Ni in solid solution in niobium carbide NbC [Fm-3m] (rich limits set by the pure elements or spontaneous vacancies, ignoring other compounds) was studied in DFT-r2SCAN (remark: not checked against measurements; this route is in doubt), where its equilibrium activation energy of diffusion as an interstitial, from its most stable site (Nb-rich) equals 4.30 eV and its equilibrium activation energy of diffusion as an interstitial, from its most stable site (C-rich) equals 4.24 eV.
Within RPBE on r2SCAN+rVV10 geometries, single In atom on free-standing ML 1H-MoTe2 with one empty Te column (remark: not checked against measurements; the top is a crossing of two electronic states; assumes that the spin changes freely; leaving the opening costs more; at its deepest site the atom has taken the place of one Mo, which it pushed off) is found to have a barrier to pass through the sheet from its deepest site of 0.98 eV.
Si(OH)3-CH2F(aq) (before any attack on the bond shown by the dash) was studied in ωB97M-V/SMD//B3LYP-D4, where its Si-C Wiberg bond order (bond to the leaving group) equals 0.74, its intrinsic atomic orbital charge on the central Si equals 1.86 e, its intrinsic atomic orbital charge on the leaving C equals -0.39 e, its HOMO energy equals -10.882 eV and its LUMO energy (may be a diffuse state) equals 0.704 eV.
Within r2SCAN+rVV10, the etch step (*N)SiF3 + H2S(g) → *NH + SiF3(SH)(g) (H2S breaking the last Si-N back bond; once the site has reacted with 2 HF; the site also has a dative bond) on β-Si3N4(0001) (NH2: 6.0 nm⁻², NH: 6.0 nm⁻²) (1.50 nm² cell) (remark: this method missed its lab check on barriers; other bonds change too; the reference surface relaxed to a lower form) is found to have an activation barrier (from the adsorbed state) of 1.21 eV, a transition-state energy (relative to the separated reactants) of 0.83 eV, a reverse barrier (from the adsorbed products) of 1.28 eV and an overall barrier (largest rise from any state to a later one, desorption included) of 1.21 eV.
An O atom (bonded to 1 In, 1 Ga and 1 Zn; 2.78 Å from the defect) at an O vacancy (charge +2; the missing O was bonded to 2 Ga and 1 Zn; nearest metals Ga at 2.5 Å, Zn at 2.7 Å, Ga at 2.7 Å, Ga at 2.9 Å and Ga at 3.1 Å) in amorphous mixed oxide of indium, gallium and zinc in the atomic proportions 1:2:1 was studied in DFT-r2SCAN (remark: such values missed their lab check; a learned potential made the glass), where its quadrupole coupling C_Q of ¹⁷O equals 4.42 MHz and its field-gradient asymmetry η equals 0.27.
the reaction Ta(NH2)(Cp)* → TaCp(NH)* + H* on N-terminated ε-TaN(10-11) was studied in rev-vdW-DF2 (remark: this method missed its lab check; the barrier may be too low, as DFT didn't follow the whole path), where its activation barrier from the adsorbed reactant equals 0.45 eV.
Within DFT-PBEsol, diffusion of Ti along the fcc Ir Σ5 (210)[001] symmetric tilt GB (remark: the same calculation in r2SCAN missed its lab check) is found to have a segregation energy from its most stable site in bulk Ir (negative if bound) of -0.12 eV.
the reaction CH3CH(CH3)OH* → CH3C(CH3)OH* + H* on Mo(110) precovered with 1.7 PhEt per nm² (1.75 nm² cell, PhEt: ethylbenzene) was studied in r2SCAN+rVV10//rev-vdW-DF2 (remark: the same calculation in rev-vdW-DF2 missed its lab check on clean surfaces' barriers; the search may have missed a lower arrangement of the layer; any barrier to entering the layer is left out), where its energy of the transition state relative to the gas-phase reactant equals 0.12 eV.
Within r2SCAN+rVV10, sphalerite-type GaN with Be and Ti occupying 8.33% and 8.33% of the cation sublattice, respectively (stress-free, one quasi-random Ga40Be4Ti4N48 cell) (remark: not checked against measurements) is found to have an energy relative to the wurtzite phase of 2.4 meV per formula unit.
The reaction SbH2* → SbH* + H* (decomposition of an adsorbed fragment; the group's H moves to a surface Si atom that is three or more bonds from its site, and its Sb atom bonds to a surface Ge atom that is two bonds from its site) at the two atoms of one dimer (Si-SbH2 and Si-H) on otherwise clean Si0.5Ge0.5(001)-(2×1) coherently strained to Si (−2.0% strain) (2.36 nm² cell) was studied in r2SCAN+rVV10 (remark: a bare dimer is flat rather than buckled in some state; a state with two lone dangling bonds may have a lower, spin-polarized form; one random arrangement of the alloy), where its zero-point correction to the reaction energy equals 0.05 eV.
Within optB88-vdW//rev-vdW-DF2, Si2H6 adsorbed on Si-terminated MnP-type RhSi(011) (axes b < a < c) precovered with 4.4 PF3 per nm² (1.58 nm² cell) (remark: the same calculation in rev-vdW-DF2 missed its lab check on clean surfaces; an adsorbed state may be short-lived) is found to have an adsorption energy (negative if bound) of -0.48 eV.
the reaction NiCp2* → Ni(cyclo[CCHCHCHCH])(Cp)* + H* on Ni/Si-terminated NiSi(111) precovered with 5.2 Cl per nm² (1.54 nm² cell) was studied in harmonic transition-state theory on RPBE//rev-vdW-DF2 (remark: the layer rearranges into a higher form than its reference, and a lower one may exist; the search may have missed a lower arrangement of the layer; any barrier to entering the layer is left out; may be too fast, as any rise to the separated fragments isn't counted), where its log10 of the reaction probability per collision from the gas (300 °C, if the layer doesn't block it) equals -19.6.
A free-standing 0.86 nm diameter [110] nanowire of Nb3Al [Pm-3n] (24 atoms per repeat, as Al6Nb18) was studied in DFT-r2SCAN, where its share of the bulk's bonds lost in the ideal cut (bonds of up to 3.49 Å) equals 34 % and its share of undercoordinated atoms in the ideal cut equals 88 %.
Within transition-state theory on RPBE with PBEsol's prefactor, one adsorbed W atom on an Hf(0001) substrate (remark: the same calculation in r2SCAN+rVV10 missed its lab check on barriers; the program warned about an electronic state; functionals disagree on its spin; the slab's magnetism may be an artefact; the prefactor is assumed, and may be tenfold off) is found to have a rate per path of exchange with a surface atom (25 °C) of 7.5e-07 s⁻¹, a rate per path of exchange with a surface atom (100 °C) of 0.0037 s⁻¹, a rate per path of exchange with a surface atom (250 °C) of 61 s⁻¹ and a rate per path of exchange with a surface atom (400 °C) of 13000 s⁻¹.
Within rev-vdW-DF2, an ordered monolayer of the phosphonic acid C2H7O3P (R-PO(OH)2 → RPO3H* + H*, R = ethyl, H* on a surface anion) on uncoated rutile-phase TiO2(110) (5.23 molecules per nm², 2 per cell) (remark: this kind of calculation missed its lab check; sensitive to the slab's thickness; not every molecule is bonded to the surface; a proton has passed between the heads, so the equation gives their average form) is found to have a monolayer thickness (from the uncoated surface's top atom to the molecules', not counting H) of 4.8 Å.
The bound F–vacancy pair, with the vacancy on the N site, in tantalum nitride Ta4N3 [I4/mmm] (the lowest of the inequivalent N sites, F next to 5 Ta and 4 N) was studied in DFT-r2SCAN (remark: not checked against measurements; includes the vacancy's move to another kind of site), where its binding energy of interstitial F to the vacancy (positive if they attract, without zero-point energy) equals 1.11 eV and its binding energy of interstitial F to the vacancy (positive if they attract, with zero-point energy) equals 1.10 eV.
Within rev-vdW-DF2, Hf(C5H5)(NMe2)3 on clean nickel (111) (coverage 1.20 per nm², intact) (remark: the same calculation in r2SCAN+rVV10 missed its lab check; partly dissociated, with a bond stretched by over 18%) is found to have an adsorption energy (negative if bound) of -2.55 eV.
Within r2SCAN+rVV10, the etch step (*NH)SiF(CH3)2 + HF(g) → *NH2 + SiF2(CH3)2(g) (HF breaking the last Si-N back bond) on α-cristobalite SiO2(101) with 4.9 single silanols per nm² (1.63 nm² cell) is found to have a change in the cell's outward dipole (after the step, with any gaseous product gone, from the surface before the step) of -0.26 e Å.
The reaction Si-O + HCl → Si-Cl + H-O of one molecule with one Si-O bond in amorphous phase of Al2SiO5 (at one 1.61 Å bond picked as typical, with the attacked Si bonded to 4 O, and the leaving O to 2 Si at an angle of 144° to the bond) was studied in r2SCAN+rVV10 (remark: this method missed its lab check on reaction energies; a learned potential made the glass; other bonds change too; the search is unsure in glasses with a metal; includes a lasting rearrangement of the glass), where its free energy of reaction (each gas at 1 bar, 25 °C) equals 2.57 eV, its free energy of reaction (each gas at 1 bar, 400 °C) equals 3.17 eV and its free energy of reaction (each gas at 1 bar, 900 °C) equals 3.93 eV.
Within rev-vdW-DF2, Janus 2H WSSe monolayer (no substrate) with substitutional Ti_W (remark: such values missed their lab check) is found to have a transition level above valence band (0/-1) of 0.61 eV, a transition level below conduction band (0/-1) of 1.13 eV, a transition level relative to the vacuum level (0/-1) of -5.03 eV, a transition level above valence band (-1/-2) of 1.60 eV, a transition level below conduction band (-1/-2) of 0.14 eV and a transition level relative to the vacuum level (-1/-2) of -4.04 eV.
An Al–C defect pair (Al_{Si}–C_{i}) in diamond cubic Si [Fd-3m] (net spin 0 μB at charge +1 and 1 μB at charge 0, in a metastable form at charge +1) was studied in DFT-r2SCAN (remark: the same atoms are lower as another defect; one charge would lose its carrier to a band; this method missed its lab check), where its transition level above valence band (+1/0) equals -0.20 eV and its transition level below conduction band (+1/0) equals 0.98 eV.
Within rev-vdW-DF2, the band of the in-plane vibration of H bonded to three W (the lower in wavenumber of 2 such; 2 modes per cell) at the reacting site after the step aniline → NHPh* + H* (aniline dissociates at a bond to H) on clean W(110) (1.1 nm² cell) (remark: such values missed their lab check in r2SCAN+rVV10; the product may have lower forms) is found to have a harmonic wavenumber (intensity-weighted mean) of 545 cm-1.
Within PW6B95-D3(BJ)//ωB97X-D3(BJ), an intermediate of the gas-phase oxidative addition RhCp + PH3 → RhH(PH2)Cp (triplet, with both the old and the new bonds) (remark: not checked against measurements) is found to have an enthalpy at 298 K relative to the separated reactants of -111.6 kJ/mol.
interfacial diffusion of O at the Mo(110)/Ru(0001) coincidence interface (matched at 15:16 surface cells, rotated by 24.7°, Ru strained by 3% and 0.9%) was studied in DFT-r2SCAN (remark: this method missed its lab check; an idealized interface), where its migration barrier of the interstitial O (along [-111]) equals 0.84 eV and its migration barrier of the interstitial O (along [1-12]) equals 0.84 eV.